{"compound": "rutile germanium(IV) oxide", "system": "O-site vacancy next to a Ge-site vacancy, charge -1, spin 1/2, about Cs symmetry, nucleus: Ge with 6 O at 1.87 to 1.90 Å, 1.9 Å from the atom with the most spin", "method": "r²SCAN on HSE06 geometries", "⁷³Ge quadrupolar coupling constant [MHz]": 11.2, "Voronoi atomic spin population ρ [electrons]": -0.009}